DFT results

Task: estimate the r2SCAN+rVV10 on rescaled rev-vdW-DF2 geometries result for Si in place of one Rh atom 0.7 Å below the stepped Rh(211) surface (remark: the same calculation in rev-vdW-DF2 missed its lab check on pure metals; the slab may have a lower magnetic state).
Answer: ΔE_sub (Si from Si(s), Rh to Rh(s)) -2.25 eV and impurity segregation energy, E(this site) − E(same site type 4.5 Å deep) -1.04 eV

Q: What does HSE06-D3//r2SCAN+rVV10 give for CF4/α-cristobalite SiO2(101), surface groups: 2.4 OSiMe3 nm⁻² + 2.4 OH nm⁻² (molecular adsorbate, areal density 0.61 nm⁻²) (remark: not checked against measurements; one of several forms of this termination)?
A: The adsorption energy (negative if bound) is -0.17 eV.

Task: estimate the transition-state theory on optB88-vdW//r2SCAN+rVV10 result for the reaction Mo(C6H6)2 → C12H11Mo* + H* (by C-H scission) at a full inhibitor layer of (dimethylamino)trimethylsilane (bound by SiMe3(NMe2) → SiC5H14N* + ½ H2; 2.0 per nm²), less one molecule per cell, on bare molybdenum(110) (supercell area 1.54 nm², p_gas = 10 Pa) (remark: not checked against measurements; a structure isn't fully relaxed; with estimated vibrations).
Answer: log10 of the probability of reaction per gas-surface collision at 250 °C 0.0

Q: What does PBEsol (partly with r2SCAN force constants) + T-matrix and Boltzmann transport give for Ni(Ga) in gallium(III) arsenide (charge state -1, 2 unpaired electrons, free-carrier scattering neglected, defect concentration 1 × 10²⁰ cm⁻³) (remark: the same calculation in r2SCAN missed its lab check on dopants that give free carriers; the defect's scattering is probably a little low; leaves out scattering by the defect's spin or reorientation; from a small supercell, whose images affect the defect strongly; sensitive to a small gap between the defect's levels)?
A: The LTC at 300 K with the defect modelled solely by changes in interatomic force constants is 17.6 W m-1 K-1.

Task: estimate the r2SCAN+rVV10//rev-vdW-DF2 result for the reaction SiH4* → SiH3* + H* on Si-terminated NiSi2(111) (remark: the same calculation in rev-vdW-DF2 missed its lab check).
Answer: forward activation barrier from the adsorbed reactant 0.76 eV and transition-state energy relative to the gas-phase reactant 0.56 eV

Q: What does HSE06 give for missing O atom near the interface of an Al2O3 film on Ge(001) (defect 1.4 Å deep in amorphous Al2O3 from its interface (no. 1) with the top surface of (001)-oriented Ge, at a site with bonds to 1 Al and 1 Ge) (remark: one site in one model; one charge is only metastable; includes a wider rearrangement of the stack; the carrier is trapped on other atoms nearby; this method missed its lab check)?
A: The defect level (+1/0) above EV of germanium is -0.30 eV, the E_CBM(Ge) − ε(+1/0) is 0.97 eV, the thermodynamic transition level ε(+1/0) relative to the valence band maximum of amorphous Al2O3 is 1.97 eV and the trap level (+1/0) below EC of a-Al2O3 is 3.46 eV.

Task: estimate the r2SCAN-D4//ωB97X-D3(BJ) result for the gas-phase dissociative ionization e⁻ + ZrCpMe → ZrMe⁺ + Cp + 2 e⁻ (remark: not checked against measurements).
Answer: Eth (thermochemical, 0 K) 10.61 eV

Q: What does r²SCAN give for Cd-doped wurtzite ZnO with Cd on 25% of cation sites ((0001) thin film under +1% biaxial strain, one quasirandom Zn36Cd12O48 supercell) (remark: not checked against measurements)?
A: The static relative permittivity εr normal to c at constant strain is 9.89 and the c-axis static dielectric constant, strain-clamped is 10.94.

Q: What does rev-vdW-DF2//r2SCAN+rVV10 give for NbCl5 on clean α-Al2O3(0001) (coverage 0.73 per nm², reacted: split into NbCl4 (on Al and O) and Cl (on Al), 1 Nb-Cl bond opened) (remark: not checked against measurements; other products may be lower)?
A: The E_ads for reactive adsorption from the gas phase (negative if exothermic) is -3.23 eV.

Task: estimate the RPBE//rev-vdW-DF2 result for the dissociation step *CH2C(C)O → *CH2CO + *C on the (10-15) facet of Ru.
Answer: forward activation barrier from the adsorbed reactant 1.39 eV

Task: estimate the rev-vdW-DF2 result for CF2CO adsorbed on Ir(211) (remark: this method missed its lab check).
Answer: adsorption energy E_ads (negative = bound) -3.41 eV and E_f (vs. H2O(g), CH4(g), HF(g), H2(g)) 3.28 eV

Q: What does TASK on r2SCAN geometries give for F-43m InAs with [Zn_In] = 1.1×10²¹ cm⁻³ (6.25% of In sites) (periodically arranged neutral impurities, cell dimensions from r2SCAN+rVV10 for the undoped crystal, no spin-orbit interaction) (remark: not checked against measurements)?
A: The free-hole-to-acceptor ratio p/NA is 1.